DFT results

When a neutral Zn vacancy in Rb2Zn2OS2 (C2/m) (28-atom cell) is calculated with r2SCAN, the max. displacement of host atoms is 0.288 Å.
When neutral germanium on the tin site (next to 1 Ge and 3 Sn) in Sn3Ge7Si2 (P3m1, trigonal) (36 atoms per supercell) is calculated with r2SCAN (remark: doubtful), the mean density of states in a window of roughly ±0.4 eV centred on EF is 0.113 states/eV per atom.
We ran r2SCAN+rVV10 on a freestanding sheet of Bi2SSeI2 (Pm, monoclinic) (1 layer thick) (remark: doubtful: it includes the strain energy of another functional's geometry) and found that its ΔEf is -0.56 eV per atom.
When TiV3In2 (Amm2, orthorhombic) is calculated with HSE06, the theoretical Eg is 0.00 eV.
We ran vdW-DF-C09 on MgPd3P (P2_1/m, monoclinic) and found that its mean density of states in a window of roughly ±0.2 eV centred on EF is 0.417 states/eV per atom.
We ran PBEsol on YAuSi (Pnma, orthorhombic) and found that its mean density of states in a window of roughly ±0.4 eV centred on EF is 0.417 states/eV per atom, its arithmetic mean of the Voigt and Reuss shear moduli is 56.14 GPa, its Young's modulus E in the Hill approximation is 144.6 GPa, its Hill-averaged Poisson ratio is 0.288, its longitudinal wave velocity of the polycrystalline aggregate is 4.552 km s⁻¹ and its transverse elastic wave velocity in the polycrystal is 2.485 km s⁻¹.
When Sc4CSe3 (Cmmm, orthorhombic) is calculated with SG4, the mean density of states in a window of roughly ±0.4 eV centred on EF is 0.350 states/eV per atom.
We ran PBEsol on Ti4Co16Cu3Ni (P-43m, cubic) and found that its net magnetization is 0.70 μB/atom.
We ran PET-OMAD-S+D3(BJ) (machine-learned potential) on YScN2 (I4_1/amd, tetragonal) and found that its arithmetic mean of the Voigt and Reuss shear moduli is 142.1 GPa, its Young's modulus E in the Hill approximation is 339.1 GPa, its c11 is 388.1 GPa, its c12 is 75.82 GPa, its c13 is 79.65 GPa and its c33 is 409.8 GPa.
We ran HSE12s on MgHg2ZnSe4 (I-42m, tetragonal) and found that its theoretical Eg is 1.33 eV.
When ScCuGe (P31m, trigonal) is calculated with HSE06, the mean density of states in a window of roughly ±0.4 eV centred on EF is 0.121 states/eV per atom.
When the (010) surface of Mg5Rh6Si (Cmmm) (6.4 Å film) is calculated with PBEsol, the surface energy γ is 1.66 J/m2.
When As substituting for Ta in rock-salt TaC (Fm-3m) (1 in 27) is calculated with MS-B86bl (remark: doubtful: it includes the strain energy of another functional's geometry), the energy of substitution is 4.62 eV.
We ran r2SCAN on rock-salt silver(I) fluoride(001) (Fm-3m, cubic) (4.9 Å slab) and found that its electron affinity χ is 5.33 eV.
When ZrNbSn2Te7Se (Pm, monoclinic) is calculated with MACE-MPA-0 (machine-learned potential) (remark: doubtful: it includes the strain energy of another functional's geometry), the ΔEf is -0.42 eV per atom.
When Ca5Bi2O2 (P4/mmm) is calculated with PBEsol, the electron effective mass is 0.17 m₀.